First-principles data

ordered KHg₀.₅Zn₁.₅F₆ (C2/m) was studied in DFT-r2SCAN, where its mean Bader atomic volume of potassium equals 22.5 Å3, its mean Bader atomic volume of mercury equals 16.4 Å3, its mean Bader atomic volume of zinc equals 7.8 Å3 and its mean Bader atomic volume of fluorine equals 15.1 Å3.

Within DFT-r2SCAN, Sr₃Pd₃Ga₈ (C2/m) is found to have a mean Bader atomic volume of strontium of 17.7 Å3, a mean Bader atomic volume of palladium of 23.0 Å3 and a mean Bader atomic volume of gallium of 19.4 Å3.

Pt₃CuZn₄ (I4/mmm) was studied in DFT-r2SCAN, where its mean Bader atomic volume of platinum equals 18.6 Å3, its mean Bader atomic volume of copper equals 12.1 Å3 and its mean Bader atomic volume of zinc equals 10.7 Å3.

C₁₈H₁₃Cl₂N₃OS (P1̄) was studied in r²SCAN+rVV10, where its mean Bader atomic volume of carbon equals 9.6 Å3, its mean Bader atomic volume of hydrogen equals 6.4 Å3, its mean Bader atomic volume of oxygen equals 13.0 Å3, its mean Bader atomic volume of nitrogen equals 14.0 Å3, its mean Bader atomic volume of sulfur equals 24.6 Å3 and its mean Bader atomic volume of chlorine equals 30.5 Å3.

TlBiCdTe3 (P21/m) was studied in r²SCAN+rVV10, where its mean Bader atomic volume of thallium equals 31.9 Å3, its mean Bader atomic volume of bismuth equals 26.7 Å3, its mean Bader atomic volume of cadmium equals 21.5 Å3 and its mean Bader atomic volume of tellurium equals 41.7 Å3.

MnZrO3 (P63cm) was studied in r²SCAN+U, where its mean Bader atomic volume of manganese equals 11.1 Å3, its mean Bader atomic volume of zirconium equals 10.1 Å3 and its mean Bader atomic volume of oxygen equals 13.3 Å3.

Within r²SCAN+rVV10, Pr₅C₂Br₈ (P1̄) is found to have a mean Bader atomic volume of praseodymium of 21.2 Å3, a mean Bader atomic volume of carbon of 15.6 Å3 and a mean Bader atomic volume of bromine of 39.3 Å3.

Within DFT-r2SCAN, Cs₂Rb₄Au₂O (I4/mmm) is found to have a mean Bader atomic volume of cesium of 44.3 Å3, a mean Bader atomic volume of rubidium of 34.8 Å3, a mean Bader atomic volume of gold of 62.7 Å3 and a mean Bader atomic volume of oxygen of 18.1 Å3.

YAl₃N₄ (Cm) was studied in DFT-r2SCAN, where its mean Bader atomic volume of yttrium equals 13.2 Å3, its mean Bader atomic volume of aluminum equals 4.2 Å3 and its mean Bader atomic volume of nitrogen equals 18.0 Å3.

Within DFT-r2SCAN, CaMg4Rh2 (P42/mnm) is found to have a mean Bader atomic volume of calcium of 15.1 Å3, a mean Bader atomic volume of magnesium of 7.9 Å3 and a mean Bader atomic volume of rhodium of 47.0 Å3.

Ag2CdSnTe3S (Cm) was studied in r²SCAN+rVV10, where its mean Bader atomic volume of silver equals 24.4 Å3, its mean Bader atomic volume of cadmium equals 23.7 Å3, its mean Bader atomic volume of tin equals 24.5 Å3, its mean Bader atomic volume of tellurium equals 40.2 Å3 and its mean Bader atomic volume of sulfur equals 28.1 Å3.

3R-NbSe₂ (R3m) was studied in r²SCAN+rVV10, where its mean Bader atomic volume of niobium equals 13.9 Å3 and its mean Bader atomic volume of selenium equals 26.8 Å3.

Within DFT-r2SCAN, K₃Pd₂O₄ (Cmcm) is found to have a mean Bader atomic volume of potassium of 19.9 Å3, a mean Bader atomic volume of palladium of 19.7 Å3 and a mean Bader atomic volume of oxygen of 14.9 Å3.

CaCu(SeO₃)₂ (C2/c) was studied in r²SCAN+U, where its mean Bader atomic volume of calcium equals 12.2 Å3, its mean Bader atomic volume of copper equals 10.9 Å3, its mean Bader atomic volume of selenium equals 14.5 Å3 and its mean Bader atomic volume of oxygen equals 14.9 Å3.

Hg2Ga2IBr (Pmc21) was studied in r²SCAN+rVV10, where its mean Bader atomic volume of mercury equals 32.2 Å3, its mean Bader atomic volume of gallium equals 20.9 Å3, its mean Bader atomic volume of iodine equals 40.0 Å3 and its mean Bader atomic volume of bromine equals 35.0 Å3.

Within r²SCAN+rVV10, Ag₂NiV₂Te₆ (P1̄) is found to have a mean Bader atomic volume of silver of 25.4 Å3, a mean Bader atomic volume of nickel of 12.3 Å3, a mean Bader atomic volume of vanadium of 12.0 Å3 and a mean Bader atomic volume of tellurium of 33.8 Å3.

Within r²SCAN+rVV10, RbCeAuTe₃ (Cmcm) is found to have a mean Bader atomic volume of rubidium of 28.2 Å3, a mean Bader atomic volume of cerium of 20.8 Å3, a mean Bader atomic volume of gold of 26.5 Å3 and a mean Bader atomic volume of tellurium of 41.9 Å3.

YGa5 (Cmmm) was studied in DFT-r2SCAN, where its mean Bader atomic volume of yttrium equals 15.7 Å3 and its mean Bader atomic volume of gallium equals 19.4 Å3.

Within DFT-r2SCAN, SrMgZnIn2 (I-4m2) is found to have a mean Bader atomic volume of strontium of 21.6 Å3, a mean Bader atomic volume of magnesium of 8.5 Å3, a mean Bader atomic volume of zinc of 24.3 Å3 and a mean Bader atomic volume of indium of 37.8 Å3.

Ca₃Pd₂Al₉ (Immm) was studied in DFT-r2SCAN, where its mean Bader atomic volume of calcium equals 13.7 Å3, its mean Bader atomic volume of palladium equals 27.5 Å3 and its mean Bader atomic volume of aluminum equals 19.3 Å3.

Within DFT-r2SCAN, Y₃Mg₃Cu₂Ga (P6̄2m) is found to have a mean Bader atomic volume of yttrium of 18.5 Å3, a mean Bader atomic volume of magnesium of 8.8 Å3, a mean Bader atomic volume of copper of 36.1 Å3 and a mean Bader atomic volume of gallium of 42.8 Å3.

Within DFT-r2SCAN, Hf₃Ga (Cmcm) is found to have a mean Bader atomic volume of hafnium of 19.9 Å3 and a mean Bader atomic volume of gallium of 22.4 Å3.

Within DFT-r2SCAN, HfZrTiIn (P4/nmm) is found to have a mean Bader atomic volume of hafnium of 20.9 Å3, a mean Bader atomic volume of zirconium of 19.6 Å3, a mean Bader atomic volume of titanium of 16.1 Å3 and a mean Bader atomic volume of indium of 27.2 Å3.

ErRu₂P₂ (I4/mmm) was studied in DFT-r2SCAN, where its mean Bader atomic volume of erbium equals 14.6 Å3, its mean Bader atomic volume of ruthenium equals 15.9 Å3 and its mean Bader atomic volume of phosphorus equals 15.0 Å3.

Ca₃Mn₂CmO₈ (P4mm) was studied in r²SCAN+U, where its mean Bader atomic volume of calcium equals 11.9 Å3, its mean Bader atomic volume of manganese equals 6.6 Å3, its Bader basin volume averaged over Cm sites equals 16.9 Å3 and its mean Bader atomic volume of oxygen equals 13.0 Å3.

Within r²SCAN+rVV10, CsRbLiI₃ (Cmcm) is found to have a mean Bader atomic volume of cesium of 41.4 Å3, a mean Bader atomic volume of rubidium of 29.6 Å3, a mean Bader atomic volume of lithium of 4.1 Å3 and a mean Bader atomic volume of iodine of 57.7 Å3.

HfV₂ (P6₃/mmc) was studied in DFT-r2SCAN, where its mean Bader atomic volume of hafnium equals 16.7 Å3 and its mean Bader atomic volume of vanadium equals 16.7 Å3.

Sc₃IrGa₂ (P4/mmm) was studied in DFT-r2SCAN, where its mean Bader atomic volume of scandium equals 11.1 Å3, its mean Bader atomic volume of iridium equals 26.1 Å3 and its mean Bader atomic volume of gallium equals 24.1 Å3.

NiMoO4·H2O (C2/c) was studied in r²SCAN+U, where its mean Bader atomic volume of nickel equals 9.0 Å3, its mean Bader atomic volume of molybdenum equals 10.8 Å3, its mean Bader atomic volume of oxygen equals 16.0 Å3 and its mean Bader atomic volume of hydrogen equals 1.9 Å3.

Ni₂Pd (Fd3̄m) was studied in DFT-r2SCAN, where its mean Bader atomic volume of nickel equals 10.5 Å3 and its mean Bader atomic volume of palladium equals 15.3 Å3.

MgAgAu₄Al₂ (R3̄m) was studied in DFT-r2SCAN, where its mean Bader atomic volume of magnesium equals 5.2 Å3, its mean Bader atomic volume of silver equals 15.5 Å3, its mean Bader atomic volume of gold equals 24.0 Å3 and its mean Bader atomic volume of aluminum equals 8.3 Å3.

Within r²SCAN+rVV10, C₁₂H₂₈Cl₂CuN₄O₂ (P1̄) is found to have a mean Bader atomic volume of nitrogen of 10.6 Å3, a mean Bader atomic volume of hydrogen of 5.8 Å3, a mean Bader atomic volume of copper of 11.0 Å3, a mean Bader atomic volume of carbon of 7.3 Å3, a mean Bader atomic volume of oxygen of 14.2 Å3 and a mean Bader atomic volume of chlorine of 31.8 Å3.